Computed values

Within r²SCAN, RbH2I in Pmmn is found to have a directionally averaged hole effective mass (harmonic mean) of 1.524 m_0.